crystal  case  functional  remark  ¹⁷O QCC (C_Q) [MHz]  ηQ
low-density amorphous InGaZnO4 (5.24 g/cm³)  O atom (bonded to 1 Ga and 3 Zn; 3.41 Å from the defect) at an O vacancy (charge +2; the missing O was bonded to 1 In, 1 Ga and 1 Zn; nearest metals In at 2.3 Å, Zn at 2.4 Å, Ga at 2.8 Å, In at 3.1 Å and Ga at 3.4 Å)  r2SCAN  such values missed their lab check; a learned potential made the glass  2.16  0.65